Computed values

Compound & Space group & Functional & Net moment [μB per atom] \\
\hline
ordered K$_{0.8}$Na$_{0.2}$AlTe$_2$ & #1 & HSEsol & 0.0 \\
zinc iron oxide ZnFe$_3$O$_6$ & #1 & r2SCAN+U & 0.4 \\
TlNbO$_3$ (thallium niobate) & #46 & DFT-PBEsol & 0.0 \\
Ce-Pt-Sn compound Ce$_3$Pt$_2$Sn$_3$ & #63 & DFT-r2SCAN & 0.0 \\